Task: estimate the r²SCAN result for K2GeF8 (space group C2/m, #12).
Answer: closest F–F contact distance 1.42 angstrom, distance between the nearest germanium and fluorine atoms 1.80 angstrom and distance between the nearest potassium and fluorine atoms 2.64 angstrom